DFT results

Crystal & Theory & Remark & Reaction barrier measured from the adsorbed reactant [eV] & Saddle-point energy with respect to the gaseous reactant [eV] \\
\hline
reaction Al(CH3CH(CH2)CH3)Cl2* → AlCl2* + CH3CH(CH2)CH3* on Al/Cu-terminated η2-CuAl(001) (axes b < c < a) & rev-vdW-DF2 & this method missed its lab check & 0.59 & -1.64 \\